Computed values

In2HfBr2I4 (C2/m, monoclinic) was studied in revTPSS, where its theoretical band gap equals 2.05 eV. Within MACE-MPA-0 (machine-learned potential), AlRu2MoN4 (P3m1, trigonal) is found to have a lowest optical phonon at the zone centre (negative if imaginary) of -83.87 cm⁻¹. SnSiGeO6 (P1, triclinic) ((010) plane strained biaxially by +1.6%) was studied in WC (remark: doubtful), where its hole mass (harmonic mean over directions) equals 4.227 m_e. ZrTeFI (P1) was studied in PET-MAD-S 1.6+D3(BJ) (machine-learned potential), where its energy of formation equals -1.96 eV per atom. Within PET-MAD-S 1.6 (machine-learned potential), TiZr5C6 (C2/m, monoclinic) is found to have an energy of formation of -1.02 eV per atom. Hf6Sb2As (P-62m, hexagonal) was studied in HSE, where its volume equals 20.9 Å³ per atom. Within GGA-PBEsol, NaAlO2 (P63/mmc) (on the lattice of AgAlO2) is found to have a mean electron mass of 0.36 electron masses. Ag7Ga (Pmmm, orthorhombic) was studied in GFN1-xTB (tight binding), where its volume equals 18.7 Å³ per atom. Within EAM (force field), Co2PtNi3 (P3m1, trigonal) is found to have an elastic constant C44 of 58.75 GPa, a Poisson's ratio (Hill average) of 0.340, a longitudinal speed of sound in a polycrystal of 4.757 km/s, a transverse speed of sound in a polycrystal of 2.342 km/s and an elastic Debye temperature of 345.6 K. CaAl2Se2S2 (P-4, tetragonal) was studied in r²SCAN (remark: doubtful), where its hole mass (harmonic mean over directions) equals 1.202 m_e. Within rVV10, C4H12F4O2S2Sn2 (P-1) is found to have a theoretical band gap of 3.85 eV. LaSiO (R-3m, rhombohedral) was studied in evGW0@PBEsol, where its theoretical band gap equals 0.79 eV.